Formula, Case, Method, Remark, Desorption energy of the gaseous product [eV]
amorphous SiO2 surface with an OH density of 4.1 nm⁻², "etch step (*O)3Si(OH) + HF(g) + HF(g) → (*O)2SiF(OH) + *OH + HF(g) (HF breaking the Si-O back bond, with a second HF as the proton's relay), initial d(Si–O) = 1.59, 1.61, 1.64, 1.65 Å at one Si site, 1.45 nm² supercell", ωB97M-V//r²SCAN+rVV10, "not checked against measurements; a better way to the gas may need less; one patch of a glass that a learned potential made; one site of one small amorphous model; the surface is metastable, as it has a lower form", 0.31
β-Si3N4(0001) with 6.0 NH2 and 6.0 NH per nm², "reaction N-H* + Ti(NMe2)4 → N-Ti(NMe2)3* + HNMe2 (first ligand exchange), 1.50 nm² cell", ωB97M-V//r²SCAN+rVV10, not checked against measurements; includes a rearrangement after desorption, -0.22
Cl-passivated Si(001)-(2×1), "reaction Si2H6(g) + Cl* → SiH3* + SiH3Cl(g) (exchange with a surface group; the two bonds swap partners) at a surface Ge atom next to Si, 2.36 nm² surface cell", ωB97M-V//r²SCAN+rVV10, not checked against measurements; includes a rearrangement after desorption, 0.04
Cl-covered Si(110), "reaction GeH4(g) + Cl* → GeH3* + HCl(g) (exchange with a surface group; the two bonds swap partners) at a surface Si atom, 1.25 nm² surface cell", rev-vdW-DF2//r²SCAN+rVV10, not checked against measurements; includes a rearrangement after desorption; includes the strain of a crowded layer, -2.24
"hydroxylated monoclinic HfO2(-111), with 2.3 terminal OH and 2.3 bridging OH per nm²", "reaction O-H* + Zr(NMe2)4 → O-Zr(NMe2)3* + HNMe2 (first ligand exchange), 1.31 nm² cell", RPBE//r²SCAN+rVV10, not checked against measurements; includes a rearrangement after desorption, -1.30